Calculated properties

optB88-vdW//rev-vdW-DF2 predicts that AlBr<sub>3</sub> adsorbed at the Al-terminated γ-TiAl(110) surface (remark: the same calculation in rev-vdW-DF2 missed its lab check) has an adsorption energy (negative if bound) of -2.10 eV and a formation energy (against Al(s), HBr(g) and H2(g)) of -5.36 eV.
r2SCAN+rVV10 predicts that the band of the symmetric C-H stretch of CH3 bonded to Si (3 modes per cell) at the reacting site after the step O-H* + SiMe3(NMe2) → O-SiMe3* + HNMe2 on dehydrated surface of amorphous SiO<sub>2</sub> with strained, exposed silicon sites and free OH groups at 1.4 nm⁻² (cell area 1.5 nm²) (remark: not checked against measurements; one small patch, and a learned potential made the glass; the product may have lower forms) has an infrared intensity (per cell, field normal to the surface) of 5.9 km/mol.
r2SCAN+rVV10 on rescaled rev-vdW-DF2 geometries gives a single I_Si defect 5.6 Å beneath the Si-terminated ZrSi<sub>2</sub>(021) surface (axes c < a < b) (remark: the same calculation in rev-vdW-DF2 missed its lab check on pure metals) a substitution energy (I taken from gaseous HI minus ½ H2, Si returned to solid Si) of 3.14 eV.
DFT (r2SCAN) gives an In atom (bonded to 6 O; to 5 O without the defect; 2.82 Å from the defect) at interstitial H (charge -1; as a hydroxyl; nearest metals Zn at 2.4 Å, Zn at 2.4 Å, Zn at 2.5 Å, In at 2.8 Å and In at 2.9 Å) in amorphous In-Ga-Zn oxide (In:Ga:Zn = 3:1:2) (remark: not checked against measurements; a learned potential made the glass; metals trap two of the electrons, and in HSE06 such forms are almost never as stable as charge +1; without the cell's charged background, about 0.2 eV higher per unit of positive charge; with the core hole its sign may differ) an initial-state In 1s binding-energy shift (relative to its element's mean in the defect-free film) of -0.54 eV and an initial-state In 1s binding-energy shift (relative to the same atom without the defect) of -0.23 eV.
optB88-vdW//rev-vdW-DF2 gives the TaF<sub>3</sub> adsorbate on an ε-TaN(10-11) slab with N termination (remark: the same calculation in rev-vdW-DF2 missed its lab check on binding energies) a harmonic free energy of adsorption at 10 Pa (200 °C) of -3.50 eV, a harmonic free energy of adsorption at 10 Pa (300 °C) of -3.22 eV and a harmonic free energy of adsorption at 10 Pa (400 °C) of -2.94 eV.
RPBE//r2SCAN+rVV10 predicts that the reaction Hf(NMe2)4 → Hf(NMe2)3* + NMe2* (Hf(NMe2)4 = tetrakis(dimethylamido)hafnium) on Mo(110) with a (2×1) overlayer of 0.5 ML O in threefold hollow sites (1.12 nm² supercell) (remark: not checked against measurements) has a reaction energy (from the separated reactants to the adsorbed products) of 0.56 eV.
ωB97M-V/C-PCM//B3LYP-D4 predicts that the aqueous cleavage of the Si-N bond of Si(OH)3-NHSiH3 (a cluster model of silicon nitride) by HCl (3 further explicit waters, etchant at 1 mol/L, its parts already together, an alternative to the lowest path found, direct path with no adduct) (remark: this method missed its lab check; ωB97M-V's Si-N barriers are far below those from measured etch rates) has a Gibbs energy barrier at 25 °C (largest rise from the reactants or any minimum reached first) of 45.9 kJ/mol.
TASK predicts that cubic diiridium phosphide (Ir<sub>2</sub>P) (#225) (remark: not checked against measurements; the lattice has imaginary phonons at 295 K in one or more functionals) has a ballistic conductance per area (across the (001) plane) of 0.796 ×10¹⁵ S/m², a ballistic conductance per area (across the (110) plane) of 0.823 ×10¹⁵ S/m², a ballistic conductance per area (across the (111) plane) of 0.844 ×10¹⁵ S/m² and a ballistic conductance per area (mean over all planes) of 0.819 ×10¹⁵ S/m².
DFT (r2SCAN) gives an additional F atom in a-Ru<sub>50</sub>Ta<sub>50</sub> (in one simulation cell, at the energetically most favorable site, 2.12, 2.17, 2.21 and 2.23 Å from neighboring Ta atoms) (remark: a learned potential made the glass) a vibrational frequency of F in the fixed host (lowest of three modes) of 294 cm⁻¹, a vibrational frequency of F in the fixed host (middle of three modes) of 377 cm⁻¹ and a vibrational frequency of F in the fixed host (highest of three modes) of 398 cm⁻¹.
DFT (LDA) gives Hf<sub>0.5</sub>Zr<sub>0.5</sub>O<sub>2</sub>:Mn (Pca2₁, 6.25% cation-site substitution, 3.12% of O sites vacant for charge balance) (no applied stress, one quasirandom Hf<sub>15</sub>Zr<sub>15</sub>Mn<sub>2</sub>O<sub>62</sub> supercell, single-domain homogeneous reversal, Pbcm-mediated, O crossing from one side of the cation planes to the other) (remark: the same calculation in r2SCAN+rVV10 missed its lab check; real films switch at far lower fields) an intrinsic coercive field from the path's steepest slope (forward) of 16.7 MV/cm and an intrinsic coercive field from the path's steepest slope (backward) of 16.8 MV/cm.
DFT-PBEsol predicts that scandium on the gallium site in ZB gallium arsenide (electrically neutral) (remark: from a small supercell, whose images affect the defect strongly) has an on-site force constant of Sc (in any direction) of 9.6 eV/Å².
r2SCAN+rVV10 predicts that zincblende ZnO with 2.08% Ti and 2.08% charge-compensating vacancies on the cation sublattice (σ = 0, single SQS configuration, Zn<sub>46</sub>TiO<sub>48</sub>) (remark: not checked against measurements) has a lattice constant a of 4.542 Å.
PBE0-D3(BJ)//ωB97X-D3(BJ) gives the gas-phase oxidative addition Ir(acac)(CO) + H2O → IrH(acac)(OH)(CO) (acac: acetylacetonate) (remark: the same calculation in ωB97M-V missed its lab check on transition metals' reaction enthalpies) a reaction enthalpy at 298 K of -114.7 kJ/mol.
ωB97M-V/SMD//B3LYP-D4 with 12 explicit outer waters predicts that the aqueous equilibrium [ZrF2(OH)2(H2O)2] + HF + H2O ⇌ [ZrF3(OH)(H2O)4] (remark: not checked against measurements, and ωB97M-V/SMD's mean absolute error on binding constants is 1.8 log units) has a log10 of the equilibrium constant at 25 °C of 7.0 and a standard Gibbs energy of reaction at 25 °C of -40.1 kJ/mol.
HSE06 ΔSCF predicts that a Si atom (bonded to 3 O at 1.61 to 1.65 Å and 1 Si at 2.53 Å; 1.4 Å from the defect's centre; 4.7 Å into the amorphous SiO2 from the interface at the Si face (0001) of 4H-SiC) at an O vacancy (charge 0; 5.4 Å into the amorphous SiO2 from the interface at the Si face (0001) of 4H-SiC) in a stack of nitrided SiO2 on the polar faces of 4H-SiC (remark: atoms' shifts narrowly missed their lab check; one small model of the interface; the frozen core made Si's shifts 12% too large in test molecules; includes this model's interface dipole) has a core-level Si 2p binding-energy shift (relative to the mean line inside the 4H-SiC without the defect) of 2.04 eV.
one-shot HSE06 on r2SCAN+rVV10 orbitals and geometries predicts that a free-standing (-111) film of 5 cation layers cut from monoclinic (P21/c) ZrO2 (with 1 HCl taken up on each face per 44 Å² cell) (remark: not checked against measurements; sensitive to the arrangement of H) has a change in ionisation energy from the bare film (from the bulk band edge, mean of both faces) of 0.19 eV.
DFT-PBEsol gives the step edge parallel to [011] between (100) terraces of cubic titanium nitride (TiN) (#225) (single-height step on vicinal (5 -1 1) with 7.4 Å wide terraces, no reconstruction, PBEsol lowest-energy edge at midpoint chemical potentials, minimum coordination number 3 at N, 0.5 extra N atoms per repeat unit with respect to the bulk and terraces) a lowering of the step energy by relaxation (per period) of 658 meV, a number of missing neighbours per period (within 2.53 Å, beyond the terraces') of 2, a step period of 2.98 Å and a step height of 2.11 Å.
HSE06 on r2SCAN geometries gives an O atom (bonded to 1 In, 1 Ga and 2 Zn; 3.96 Å from the defect) at an O vacancy (charge +2; the missing O was bonded to 1 In, 1 Ga and 2 Zn; nearest metals Zn at 1.7 Å, In at 2.3 Å, Ga at 2.5 Å, Zn at 3.1 Å and Zn at 3.3 Å) in amorphous In-Ga-Zn oxide (In:Ga:Zn = 1:1:2) (remark: such values missed their lab check; a learned potential made the glass; includes a lasting rearrangement of the glass) a quadrupole coupling C_Q of ¹⁷O of 2.77 MHz.
r2SCAN+rVV10 gives the reaction [C4H10O3P]* + Mo(cht)(CO)3 → [C4H10O3P]Mo(cht)(CO)2* + CO (Mo(cht)(CO)3 = tricarbonyl(cycloheptatriene)molybdenum) at a full inhibitor layer of butylphosphonic acid (bound by BuPO3H2 + OH* → PC4H10O3* + H2O; 5.4 per nm²), less one molecule per cell, on amorphous Al<sub>2</sub>O<sub>3</sub> with 7.2 OH per 100 Å² of surface (1.11 nm² supercell) (remark: not checked against measurements; one patch of a glass that a learned potential made; the reference layer relaxed to a lower form; the separated products may be too high; the slab has a lower form) a reaction energy (from the separated reactants to the separated products) of 1.87 eV.
RPBE + transition-state theory with r2SCAN vibrations predicts that Si_Lu-V_Lu pair in orthorhombic lutetium monosilicide (LuSi) (#63) (remark: the same calculation in r2SCAN missed its lab check on diffusion in compounds; its lowest form is 2 × Lu vacancy plus Si interstitial; a lower path may exist) has a log10 of the defect's own diffusion coefficient in cm²/s at 300 °C (along c) of -15.8.
HSE06 on r2SCAN geometries gives an O atom (bonded to 2 In and 2 Zn; 3.26 Å from the defect) at an O vacancy holding two H (charge 0; as two H on metals; the missing O was bonded to 2 In and 1 Ga; nearest metals Ga at 1.8 Å, In at 2.1 Å, Zn at 3.0 Å, In at 3.2 Å and Zn at 3.4 Å) in amorphous oxide with a metal composition of In:Ga:Zn = 5:1:6 (remark: such values missed their lab check; a learned potential made the glass; includes a lasting rearrangement of the glass) a quadrupole coupling C_Q of ¹⁷O of 5.07 MHz.
ωB97X-D3(BJ) gives gaseous GeMe(OH)2 (name: dihydroxo(methyl)germanium) a Ge-C distance of 1.964 Å, a shortest Ge-O distance (center to ligand) of 1.781 Å, a longest Ge-O distance (center to ligand) of 1.798 Å, a smallest C-Ge-O angle of 104 degrees, a largest C-Ge-O angle of 111 degrees and a O-Ge-O angle of 103 degrees.
LAK with a full core hole on r2SCAN geometries gives an O atom (neighbours In at 2.09 Å (which has 5 O), In at 2.14 Å (5 O), In at 2.22 Å (5 O), In at 2.32 Å (5 O); 2.66 Å from the defect) at an O vacancy (charge +2; the missing O was bonded to 3 In; nearest metals In at 2.3 Å, In at 2.5 Å, In at 2.7 Å, Ga at 3.2 Å and Ga at 3.6 Å) in amorphous InGaZnO4 of low density (4.75 g/cm³) (remark: such values missed their lab check; a learned potential made the glass) a shift of the onset of the O K-edge absorption (relative to the same atom without the defect) of -0.20 eV and a shift of the centroid of the O K-edge absorption (relative to the same atom without the defect) of -0.27 eV.
scalar-relativistic PBE0 predicts that an isolated C⁰–Pd⁰ atom pair (lowest state found, head-on (180° c.m. scattering), c.m. energies) (remark: not checked against measurements) has a distance of closest approach (at 1 eV) of 1.329 Å, a distance of closest approach (at 3 eV) of 1.273 Å, a distance of closest approach (at 10 eV) of 1.155 Å, a distance of closest approach (at 30 eV) of 0.996 Å, a distance of closest approach (at 100 eV) of 0.797 Å and a distance of closest approach (at 300 eV) of 0.614 Å.